Calculated properties

ωB97M-V/C-PCM//B3LYP-D4 run on formation of AsH2Br and AlBrCl2(H2O) from Br2 and AlCl2(AsH2)(H2O) in aqueous solution, un-ionized molecules at 1 M in pure water, without explicit solvation (remark: checked against only a few measurements) finished: Gibbs free energy change for the reaction at 25 °C = -240.1 kJ/mol
r2SCAN-D4//ωB97X-D3(BJ) run on metathesis reaction RhF6 + SiH(CH3)3 → RhHF5 + SiF(CH3)3 in the gas phase (remark: not checked against measurements; a species has a lower, rearranged form) finished: 298 K reaction enthalpy = -174.5 kJ/mol
harmonic transition-state theory on rev-vdW-DF2 run on bond scission in Al(CH3)2Cl* to give Al(CH3)Cl* and CH3* on Al-terminated Al3Ti(110) with a pre-existing F adlayer of 15.0 atoms per nm², surface cell area 1.4 nm² (remark: this method missed its lab check on clean surfaces' barriers; the layer has a lower arrangement that the search missed; the barrier may be too high, as the path starts above the reactants' lowest state; the surface itself rearranges; the layer rearranges into a higher form than its reference, and a lower one may exist; may include a further rebuilding of the surface; may be too fast, as any rise to the separated fragments isn't counted) finished: common logarithm of the reaction probability per surface collision from the gas phase at 300 °C, layer blocking not included = -9.5
HSE06-D3(BJ)//r2SCAN+rVV10 run on bare monoclinic HfO2(-111), reaction Sn(NMe2)4 → Sn(NMe2)3* + NMe2* (dissociative adsorption), 1.31 nm² cell (remark: r2SCAN+rVV10 missed its lab check on barriers; a higher saddle may lie on the way; a lower path may exist; crowded by its periodic images; the saddle covers only a later part of the step; the saddle covers only part of the step) finished: backward reaction barrier = 0.14 eV
PBEsol on r2SCAN geometries run on Re on Ta's site in amorphous Ta50Si20N30, mean over sites (remark: not checked against measurements; a learned potential made the glass; sites were chosen for an easy hop of the host's atom) finished: hopping barrier to a neighbouring vacant Ta site = 1.95 eV
r2SCAN+rVV10 run on bare Ru(0001), band of the in-plane vibration of H bonded to three Ru (mixed with the up-and-down vibration of H bonded to three Ru; the higher in wavenumber of 2 such; 3 modes per cell) at the reacting site before the step SiH2* → SiH* + H* (earlier: SiH4 dissociates at its bond to H, then the fragment gives H to the face), 1.0 nm² cell (remark: not checked against measurements; one H had left the Si atom beforehand, which the equation doesn't show) finished: absolute IR intensity A per cell (E-field perpendicular to the surface) = 1.6 km/mol
DFT-r2SCAN run on amorphous InGaO_x (In/Ga = 1/2), In atom (bonded to 5 O at 2.09 to 2.20 Å), quenched sample no. 7, free of defects (remark: such values missed their lab check, which had only other elements; a learned potential made the glass) finished: ¹¹⁵In NMR quadrupolar coupling parameter C_Q = -56 MHz, quadrupolar asymmetry parameter ηQ = 0.75
PBEsol (partly with r2SCAN force constants) + T-matrix and Boltzmann transport run on sapphire (Al2O3), interstitial Mn (Mn_i), defect charge +3, spin moment 2 μB, concentration 1·10²⁰ cm⁻³, neglecting scattering by free electrons and holes (remark: the same calculation in r2SCAN missed its lab check on dopants that give free carriers; the defect's scattering is probably a little low; leaves out scattering by the defect's spin or reorientation) finished: mean phonon-defect scattering rate τ⁻¹ at 2 THz from the force-constant perturbation VK alone = 2.4 ns⁻¹, mean phonon-defect scattering rate τ⁻¹ at 3 THz from the force-constant perturbation VK alone = 12 ns⁻¹, mean phonon-defect scattering rate τ⁻¹ at 4 THz from the force-constant perturbation VK alone = 39 ns⁻¹, mean phonon-defect scattering rate τ⁻¹ at 6 THz from the force-constant perturbation VK alone = 220 ns⁻¹, mean phonon-defect scattering rate τ⁻¹ at 8 THz from the force-constant perturbation VK alone = 220 ns⁻¹, mean phonon-defect scattering rate τ⁻¹ at 12 THz from the force-constant perturbation VK alone = 250 ns⁻¹
DFT-r2SCAN run on Ge at the Mo(110)/β-Si3N4(0001) coincidence interface, most open Mo site substituted (one solute per 1.05 nm²), 15:2 commensurate cells, misorientation 19.5°, Si3N4 strains 3.6% and 1.5% (remark: not checked against measurements; an idealized interface, with no sites tried inside the Si3N4) finished: E_seg relative to a substitutional site in bulk Mo (negative if bound) = -0.98 eV
LDA on PBEsol geometries run on a-PtAl2, amorphized by a melt-quench cycle (remark: a learned potential made the glass) finished: electronic density of states at the Fermi energy = 0.28 states/(eV atom), energy above the Fm-3m crystal = 0.173 eV/atom
DFT-r2SCAN run on hexagonal VSi2 (P6_222), C40 phase, pure shear stress on the (0001) plane in the [01-10] direction finished: strain along the plane normal under 1.4% shear = 0.0 %, strain along the plane normal under 3.5% shear = 0.1 %, strain along the plane normal under 7% shear = 0.2 %, strain along the plane normal under 10.5% shear = 0.5 %, strain along the plane normal under 14% shear = 0.9 %, strain along the plane normal under 17.5% shear = 1.4 %
DFT-HSE06 run on wurtzite ZnO (P63mc), P on O's site, net spin 1 μB at charge +2 and 0 μB at charge +1 (remark: one charge is never the lowest (negative U); such values missed their lab check) finished: structural relaxation energy of the q = +2 state from the atomic positions of the q = +1 state = 0.86 eV, Huang–Rhys factor in charge state +2, starting from the geometry of charge state +1 = 49, effective phonon energy ħΩ in charge state +2, along the +2/+1 configuration coordinate = 14 meV, structural relaxation energy of the q = +1 state from the atomic positions of the q = +2 state = 0.88 eV, Huang–Rhys factor in charge state +1, starting from the geometry of charge state +2 = 48, effective phonon energy ħΩ in charge state +1, along the +2/+1 configuration coordinate = 15 meV
r2SCAN+rVV10 with HSE06 band edges run on BiSbTe3 (P2/m), Ga on Sb's site, an ordered alloy (remark: a further charge may be stable; a charge may not be stable; this method missed its lab check) finished: maximum stable charge state, q_max = 0.00 e
transition-state theory with Eckart tunneling on PW6B95-D3(BJ)//ωB97X-D3(BJ) run on gas-phase proton-transfer reaction WOCl3I + HI → WOCl2I2 + HCl (remark: the same calculation in ωB97M-V missed its lab check on rates) finished: log₁₀ of the second-order rate constant (cm³ molecule⁻¹ s⁻¹) in the infinite-pressure limit at 100 °C = -20.4, log₁₀ of the second-order rate constant (cm³ molecule⁻¹ s⁻¹) in the infinite-pressure limit at 200 °C = -19.0, log₁₀ of the second-order rate constant (cm³ molecule⁻¹ s⁻¹) in the infinite-pressure limit at 300 °C = -18.1, log₁₀ of the second-order rate constant (cm³ molecule⁻¹ s⁻¹) in the infinite-pressure limit at 400 °C = -17.4
DFT (LDA) run on non-polar orthorhombic (Pbcn) HfO2 with Al on 6.25% of the cation sites and Nb on 6.25% of the cation sites, clamped to the polar phase's (001) plane at -2% biaxial strain, in its own lowest orientation, one quasi-random Hf28Al2Nb2O64 cell (remark: not checked against measurements) finished: smallest pseudocubic lattice constant = 4.842 Å, pseudocubic lattice parameter bpc, with apc ≤ bpc ≤ cpc = 5.075 Å, longest pseudocubic lattice parameter = 5.610 Å
DFT-r2SCAN run on 4H-SiC (P6_3mc), F–C defect pair (FC–CSi), polytype 4H, defect charge -1, positions: C (4-fold Si coordination, 1.88-1.90 Å) and Si (4-fold C coordination, 1.89-1.90 Å) (remark: such values missed their lab check) finished: C 1s XPS binding energy shift from the pristine host (initial-state approximation, one atom 1.3 Å away from the defect center) = 1.38 eV, C 1s XPS binding energy shift from the pristine host (initial-state approximation, one atom 1.7 Å away from the defect center) = 0.15 eV, initial-state EB(defective) − EB(pristine) for C 1s, averaged over 2 atoms 2.1 Å from the defect center = 0.14 eV, initial-state EB(defective) − EB(pristine) for C 1s, averaged over 2 atoms 3.2 Å from the defect center = -0.36 eV, initial-state EB(defective) − EB(pristine) for C 1s, averaged over 2 atoms 4.0 Å from the defect center = -0.55 eV, initial-state ΔEB(C 1s), defective minus perfect crystal, for a single atom 4.2 Å from the defect centre (lower signed value of 2 site types there) = -0.54 eV
a mean-field microkinetic model on r2SCAN+rVV10//rev-vdW-DF2 (worse than guessing on published processes) run on thermal atomic layer deposition of iridium on Ir(100) with iridium acetylacetonate (Ir(acac)3) followed by O3 and then H2, doses: 10 Pa for 2 s then 100 Pa for 10 s then 100 Pa for 10 s, with 5 s purges, acac: acetylacetonate (remark: this model missed its lab check; the model has no sink for the precursor's carbon, so any that stays limits growth; saturation is unsure, as dense layers rebuild the surface; self-limited growth) finished: net number of Ir atoms deposited per unit area per cycle at 200 °C = 0.79 atoms/nm², net number of Ir atoms deposited per unit area per cycle at 300 °C = 0.61 atoms/nm², net number of Ir atoms deposited per unit area per cycle at 400 °C = 0.66 atoms/nm²
DD-r2SCAN + one-dimensional multiphonon theory with HSE06 coupling run on diamond cubic Si (Fd-3m), F–Sn defect pair (F_i–Sn_Si), spin magnetic moments of 1 and 0 μB in charge states 0 and -1, respectively, metastable in charge state 0 (remark: one charge is never the lowest (negative U); from an extrapolated curve; near or past the s-wave limit, so it only shows fast capture; such values missed their lab check badly, and real capture can be far faster) finished: hole trapping cross-section at 300 K, direct multiphonon mechanism, trap charge -1 before capture = 1.7e-13 cm²
r2SCAN+rVV10 run on (101) surface of α-cristobalite SiO2 with 4.9 Q³ silanols per nm², reaction O-AlMe(OiPr)* + H2O2 → O-Al(OMe)(OiPr)* + H2O (oxidant's insertion; following O-H* + AlMe2(OiPr) → O-AlMe(OiPr)* + CH4; the grafted Al is bonded to one O and one OH of the surface), 1.63 nm² supercell finished: slab HOMO energy vs. vacuum before reaction = -6.75 eV, slab LUMO energy relative to vacuum before the reaction step = -1.47 eV, E_HOMO − E_vac of the slab after the reaction step with any gaseous product removed = -6.45 eV, E_LUMO − E_vac of the slab after reaction, with any gaseous byproduct removed = -1.47 eV
DFT-r2SCAN run on amorphous InZnO_x (In/Zn = 1/2), In atom (neighbours O at 2.08, 2.12, 2.14 and 2.18 Å; H at 1.87 Å; nearest metal In at 3.10 Å; 1.87 Å from the defect) at an O vacancy holding two H (charge +2; as one H on metal and a hydroxyl; the missing O was bonded to 2 In and 2 Zn; nearest metals In at 2.1 Å, Zn at 2.1 Å, Zn at 2.4 Å, In at 2.8 Å and Zn at 3.0 Å) (remark: such values missed their lab check, which had only other elements; a learned potential made the glass) finished: ¹¹⁵In NMR quadrupolar coupling parameter C_Q = 263 MHz, quadrupolar asymmetry parameter ηQ = 0.23
DFT-r2SCAN run on monoclinic (P21/c) Hf0.75Zr0.25O2 with Gd on 6.25% of the cation sites and compensating vacancies on 1.56% of the O sites, stress-free, one quasi-random Hf23Zr7Gd2O63 cell (remark: not checked against measurements) finished: orientationally averaged ε∞ = 4.55
rev-vdW-DF2 run on reaction Rh(EtCp)* → Rh* + (EtCp)* on Rh(100) (remark: DFT didn't follow the whole path) finished: breaking Rh-C bond distance at the TS = 2.58 Å, magnitude of the imaginary frequency at the transition state in the rigid-slab approximation = 110 cm^-1, net charge on the adsorbate at the saddle point (Bader partitioning) = -0.22 e, zero-point energy correction to the forward activation energy = -0.13 eV
ωB97M-V/SMD//B3LYP-D4 run on acid hydrolysis of the Ge-O bond in GeH3-OH by aqueous H3O⁺, 1 M etchant, 3 more waters treated explicitly, associative channel (remark: this method missed its lab check) finished: ΔGRC relative to isolated reactants (T = 25 °C) = 20.9 kJ/mol, Gibbs energy of activation for TS1 measured from the separated reactants (Ge-O formation and H transfer, 25 °C) = 31.4 kJ/mol, free energy ΔG of the reaction intermediate referenced to infinitely separated reactants (adduct, 25 °C) = 23.3 kJ/mol, Gibbs free energy of TS2 (Ge–O bond cleavage with H transfer) relative to the separated reactants at 25 °C = 34.2 kJ/mol, G_rel of the product complex (25 °C, reference: infinitely separated reactants) = 21.3 kJ/mol
LAK on r2SCAN geometries run on amorphous In-Ga-Zn oxide (In:Ga:Zn = 1:1:2), O atom (bonded to 1 Ga and 2 Zn; 3.96 Å from the defect) at an O vacancy holding one H (charge -1; as H on metal; the missing O was bonded to 1 In, 1 Ga and 2 Zn; nearest metals In at 1.7 Å, Zn at 2.1 Å, Zn at 2.2 Å, Ga at 2.6 Å and Ga at 3.5 Å) (remark: such values missed their lab check; a learned potential made the glass; metals trap two of the electrons, and in HSE06 such forms are almost never as stable as charge +1) finished: ¹⁷O quadrupole coupling C_Q (eQV_zz/h) = 4.77 MHz